First-principles data

ScAl<sub>3</sub>O<sub>6</sub> (space group R-3) by r²SCAN -> lowest zone-centre optic mode frequency (negative when imaginary) 182.5 cm-1, one-third of the trace of the high-frequency dielectric tensor 3.318, zero-frequency electronic refractive index (directional average) 1.822, birefringence n<sub>∥</sub> − n<sub>⊥</sub> relative to the optic axis -0.114
anti-NiAs-type niobium(III) nitride, +3% (0001) biaxial strain, out-of-plane dimension fixed by r²SCAN -> lowest zone-centre optic mode frequency (negative when imaginary) 143.0 cm-1
NbMoN<sub>2</sub> (space group P-6m2) by PET-OMat-S (machine-learned potential) -> lowest zone-centre optic mode frequency (negative when imaginary) 123.3 cm-1
TiNb<sub>2</sub>CN<sub>2</sub> (space group I4mm) by MACE-MPA-0 (machine-learned potential) -> lowest zone-centre optic mode frequency (negative when imaginary) 108.7 cm-1
D022 Pd<sub>3</sub>Ta (space group I4/mmm) by EAM (force field) -> lowest zone-centre optic mode frequency (negative when imaginary) 98.15 cm-1
wurtzite zinc monoselenide by r²SCAN -> lowest zone-centre optic mode frequency (negative when imaginary) 53.85 cm-1
HfTiWN<sub>3</sub> (space group P3m1) by PET-OMAD-S (machine-learned potential) -> lowest zone-centre optic mode frequency (negative when imaginary) 101.9 cm-1
GaBCO, nanosheet by PET-OMat-S (machine-learned potential) -> lowest zone-centre optic mode frequency (negative when imaginary) -59.56 cm-1